formula & system & method & remark & thermochemical threshold energy at 0 K [eV] \\
\hline
gas-phase dissociative ionization e⁻ + Ga(O)Me → GaO⁺ + CH3 + 2 e⁻ & - & r²SCAN-D4//ωB97X-D3(BJ) & not checked against measurements & 12.69 \\
the gas-phase dissociative electron attachment e⁻ + MoOBr3 → MoBr3⁻ + O & - & CCSD(T)//ωB97X-D3(BJ) & not checked against measurements; a large triples correction & 3.47 \\
gas-phase dissociative electron attachment e⁻ + tmeda → CH3NCH2CH2N(CH3)2⁻ + CH3 & parent molecule: tetramethylethylenediamine & PBE0-D3(BJ)//ωB97X-D3(BJ) & not checked against measurements & 2.50 \\
gas-phase DEA reaction CHF$_3$ + e⁻ → CF$_3$⁻ + H & - & B2GP-PLYP-D3(BJ)//ωB97X-D3(BJ) & not checked against measurements & 2.77 \\
gas-phase dissociative electron attachment e⁻ + InMe3(NMe3) → InMe3⁻ + NMe3 & - & PBE0-D3(BJ)//ωB97X-D3(BJ) & not checked against measurements & 0.53 \\
polar dissociation of an isolated ZrCl(OH)$_3$ molecule to ZrCl(OH)$_2$⁺ and OH⁻ by electron impact & - & r²SCAN-D4//ωB97X-D3(BJ) & not checked against measurements & 10.49 \\
dissociative electron ionisation of an isolated GeHBr$_2$ molecule into GeHBr⁺, atomic bromine and 2 outgoing electrons & - & B2GP-PLYP-D3(BJ)//ωB97X-D3(BJ) & not checked against measurements & 11.17 \\
gas-phase DEA reaction IrH(CO)$_3$ + e⁻ → Ir(CO)$_3$ + H⁻ & - & CCSD(T)//ωB97X-D3(BJ) & not checked against measurements & 2.68 \\
the gas-phase dissociative electron attachment e⁻ + GaH3(OMe2) → GaH2(OMe2) + H⁻ & - & B2GP-PLYP-D3(BJ)//ωB97X-D3(BJ) & not checked against measurements & 2.96 \\
gas-phase dissociative electron attachment e⁻ + Ta(NtBu)F3 → TaF3⁻ + NtBu & - & ωB97M-V//ωB97X-D3(BJ) & not checked against measurements & 5.02 \\
gas-phase dissociative electron attachment e⁻ + InMe(NH2)2 → In(NH2)2 + CH3⁻ & - & r²SCAN-D4//ωB97X-D3(BJ) & not checked against measurements & 2.53 \\
gas-phase dissociative ionization e⁻ + Hf(vinyl)Cl3 → HfCl3⁺ + C2H3 + 2 e⁻ & - & ωB97M-V//ωB97X-D3(BJ) & not checked against measurements & 11.53 \\